First-principles data

hydrogenated amorphous Si network (H12Si108) in which 10% of the atoms are H, one triplet O2 molecule by r2SCAN on r2SCAN+rVV10 geometries (remark: not checked against measurements; a learned potential made the glass; the search can miss sites where the gas takes an electron or reacts; for the intact gas, which may also react with the glass; may be too low, as a cell with no path isn't counted; in some cells the gas reacts beyond the saddle, or another electronic state may be lower) → barrier to permeation (highest point of the easiest path through the glass, relative to the free gas, median from one cell) 1.44 eV, barrier to diffusion (highest point of the easiest path through the glass, relative to the lowest site, median from one cell) 1.26 eV
hydrogenated amorphous silicon carbide (SiC:H) with 42% H (modelled as Si40C44H60), one CO2 molecule, at one cell's bottleneck, centred 1.45 Å from the nearest atom of the undisturbed glass, closest contact O to H 2.07 Å by r2SCAN+rVV10 (remark: not checked against measurements; the glass is a bond-switching model; for the intact gas, which may also react with the glass; the barrier is only a lower bound for its path) → energy barrier for permeation from the gas phase to the highest saddle point on the most favourable path through the glass 1.73 eV, overall diffusion barrier along the optimal minimum-energy path (MEP) through the glass, referenced to the lowest-energy site 2.17 eV, zero-point energy correction to the permeation barrier 0.04 eV
a-SiCN:H with 39 at.% H (modeled as Si36N22C28H54), one Ar atom by PBE0-D3(BJ) on r2SCAN+rVV10 geometries (remark: not checked against measurements; the glass is a bond-switching model; in some cells the top is approximate, as no saddle converged) → activation energy for permeation, from the gas phase to the top of the easiest path through the glass (median of 5 cells) 0.58 eV, median Ea for diffusion (highest transition state on the easiest route through the glass vs. the most stable site, n = 5 cells) 0.70 eV
sp²-bonded a-BN, one Ne atom, in a ring of 6 B and 6 N atoms at the bottleneck of a single cell, with a closest contact of 2.17 Å (Ne–B), centered 1.88 Å from the nearest atom in the unperturbed amorphous structure by r2SCAN on r2SCAN+rVV10 geometries (remark: not checked against measurements; the glass is a bond-switching model) → energy barrier for permeation from the gas phase to the highest saddle point on the most favourable path through the glass 3.08 eV
organosilicate glass (SiCOH) with 25% of its bridges as Si-CH2-Si (Si32C16O48H32 model), one Cl2 molecule by r2SCAN+rVV10 (remark: not checked against measurements; the glass is a bond-switching model; for the intact gas, which may also react with the glass; may be too low, as a cell with no path isn't counted; in some cells one of the path's saddles is unconfirmed, so the barrier may be too low) → activation energy for permeation, from the gas phase to the top of the easiest path through the glass (median of 2 cells) 2.30 eV, activation energy for permeation with ZPE correction (peak of the most favourable route through the glass, measured from the free gas, median across 2 cells) 2.35 eV, median Ea for diffusion (highest transition state on the easiest route through the glass vs. the most stable site, n = 2 cells) 2.83 eV, E_diff incl. ZPE (top of easiest path through the glass vs. lowest site, median of 2 cells) 2.85 eV
hydrogenated amorphous silicon nitride (SiN:H) with 20% H (modelled as Si44N62H26), one H2 molecule, at one cell's bottleneck, in a ring of 8 Si and 8 N atoms, centred 1.86 Å from the nearest atom of the undisturbed glass, closest contact H to N 1.91 Å by rev-vdW-DF2 on r2SCAN+rVV10 geometries (remark: not checked against measurements; the glass is a bond-switching model) → energy barrier for permeation from the gas phase to the highest saddle point on the most favourable path through the glass 0.94 eV, overall diffusion barrier along the optimal minimum-energy path (MEP) through the glass, referenced to the lowest-energy site 0.90 eV
carbon-doped oxide (SiCOH) with one CH3 per Si (amorphous Si22C22O33H66 model), one Ne atom, bottleneck geometry for a single cell: centre to nearest atom of the empty glass 1.56 Å, shortest guest–glass separation Ne···H 2.48 Å by rev-vdW-DF2 on r2SCAN+rVV10 geometries (remark: not checked against measurements; the glass is a bond-switching model) → energy barrier for permeation from the gas phase to the highest saddle point on the most favourable path through the glass 0.10 eV, overall diffusion barrier along the optimal minimum-energy path (MEP) through the glass, referenced to the lowest-energy site 0.19 eV
low-density amorphous SiO2 network, one Ne atom, bottleneck geometry for a single cell: centre to nearest atom of the empty glass 2.95 Å, shortest guest–glass separation Ne···O 2.96 Å by PBE0-D3(BJ) on r2SCAN+rVV10 geometries (remark: not checked against measurements; the glass is a bond-switching model; the top is approximate, as no saddle converged) → energy barrier for permeation from the gas phase to the highest saddle point on the most favourable path through the glass -0.05 eV, overall diffusion barrier along the optimal minimum-energy path (MEP) through the glass, referenced to the lowest-energy site 0.02 eV
amorphous organosilicate dielectric (SiCOH) averaging 0.67 methyl groups per silicon atom (simulated as Si27C18O45H54), one triplet O2 molecule, bottleneck geometry for a single cell: centre to nearest atom of the empty glass 1.75 Å, shortest guest–glass separation O···H 2.57 Å by PBE0-D3(BJ) on r2SCAN+rVV10 geometries (remark: not checked against measurements; the glass is a bond-switching model; the search can miss sites where the gas takes an electron or reacts; what the saddle joins is unconfirmed; the top is approximate, as no saddle converged) → energy barrier for permeation from the gas phase to the highest saddle point on the most favourable path through the glass 0.01 eV, overall diffusion barrier along the optimal minimum-energy path (MEP) through the glass, referenced to the lowest-energy site 0.23 eV
GeS2 (amorphous), one H2 molecule, bottleneck geometry for a single cell: centre to nearest atom of the empty glass 2.27 Å, shortest guest–glass separation H···S 2.56 Å by r2SCAN+rVV10 (remark: not checked against measurements; a learned potential made the glass; the top is approximate, as no saddle converged) → energy barrier for permeation from the gas phase to the highest saddle point on the most favourable path through the glass 0.30 eV, overall diffusion barrier along the optimal minimum-energy path (MEP) through the glass, referenced to the lowest-energy site 0.42 eV, zero-point energy correction to the permeation barrier 0.09 eV
hydrogenated amorphous silicon carbonitride (SiCN:H) with 21% H (modelled as Si46N32C26H28), one HF molecule, at one cell's bottleneck, centred 1.75 Å from the nearest atom of the undisturbed glass, closest contact F to H 1.82 Å by PBE0-D3(BJ) on r2SCAN+rVV10 geometries (remark: not checked against measurements; the glass is a bond-switching model; for the intact gas, which may also react with the glass; the gas reacts beyond the saddle; one of the path's saddles is unconfirmed, so the barrier may be too low) → energy barrier for permeation from the gas phase to the highest saddle point on the most favourable path through the glass 0.39 eV, overall diffusion barrier along the optimal minimum-energy path (MEP) through the glass, referenced to the lowest-energy site 1.10 eV
amorphous Si42C10O64 cell representing H-free SiOC with 9 at.% C, one CH4 molecule, at one cell's limiting aperture, a ring window of 10 Si, 1 C and 9 O atoms, centered 2.34 Å from the closest atom of the undeformed glass, nearest contact H–O 2.04 Å by PBE0-D3(BJ) on r2SCAN+rVV10 geometries (remark: not checked against measurements; the glass is a bond-switching model) → energy barrier for permeation from the gas phase to the highest saddle point on the most favourable path through the glass 1.08 eV, overall diffusion barrier along the optimal minimum-energy path (MEP) through the glass, referenced to the lowest-energy site 1.46 eV